First-principles data

When Co$_6$TaTi$_5$ (Cmmm, No. 65) is calculated with BEEF-vdW, the calculated band gap is 0.0 eV.
When stannite Cu$_2$HgSiTe$_4$ (I-42m, No. 121) (4 GPa) is calculated with GW (G0W0@r2SCAN), the calculated band gap is 0.8 eV.
We ran TASK on C$_4$H$_{12}$Br$_6$O$_4$Ta$_2$ (P-1, No. 2) (0.5 GPa) and found that its calculated band gap is 3.3 eV.
When Zn3Cd5S8 (Pm) is calculated with WC, the calculated band gap is 1.1 eV.
When Mo$_3$Ti$_5$ (P4/mmm, No. 123) is calculated with HSE06 hybrid DFT, the calculated band gap is 0.0 eV. As measured, Ti0.625Mo0.375 (alloy, bcc, Im-3m) has a band gap of 0 eV (a metal, no gap).
When Ti2Ta2N3 (I4/mmm) (on the lattice of Ti2W2N3) is calculated with SOGGA, the calculated band gap is 0.0 eV.
We ran r2SCAN meta-GGA on PdWZr$_6$ (I4/mmm, No. 139) (constrained to the Nb$_6$WPd lattice) and found that its calculated band gap is 0.0 eV.
When Mg$_3$S$_2$Se (Cm, No. 8) is calculated with HSE06 hybrid DFT, the calculated band gap is 4.0 eV.